Calculated properties

* BiIn2O8Sb in Cmmm: r2SCAN+SOC spin-orbit-induced spin splitting in the valence band 0.00 meV, spin-splitting coefficient αVB 0.00 eV Å, conduction band spin-splitting energy 0.00 meV, linear spin-splitting coefficient of the conduction band 0.00 eV Å